Simulation summary

Crystal & Case & Functional & Remark & Segregation energy from the ninth to the fourth atomic layer (under a dimer row), negative if favourable [eV] \\
\hline
clean Si(001)-2×1 whose outermost atomic layer is Ge & neutral In atom on Si's site, lateral cell area of 2.36 nm² & rev-vdW-DF2//r²SCAN+rVV10 & r2SCAN+rVV10 missed its lab check; includes a rearrangement of the surface; may include the trapping of the dopant's carrier & -0.31 \\
bare Si(001)-2×1 surface & neutral Ga atom on Si's site, lateral cell area of 2.36 nm² & rev-vdW-DF2//r²SCAN+rVV10 & r2SCAN+rVV10 missed its lab check; includes a rearrangement of the surface; may include the trapping of the dopant's carrier & -0.18 \\
biaxially strained (−1.5%) clean Si(001)-(2×1) & neutral In atom on Si's site, lateral cell area of 2.29 nm² & r²SCAN+rVV10 & this method missed its lab check; includes a rearrangement of the surface; may include the trapping of the dopant's carrier & -0.57 \\